r2SCAN+rVV10 with HSE06 band edges predicts that Pm-3m ZrRh3(110) on Cm ScAl3N4(010) [wurtzite (11-20)] (remark: this method failed a lab check: a barrier's change between two metals on one substrate) has an electron barrier of 2.57 eV and a hole barrier of 2.47 eV.